[DFT-HSE06] ordered Cs0.5K0.5CuCdS2 in Cmm2, #35: avg. distance from K to its 18 NNs = 3.968 Å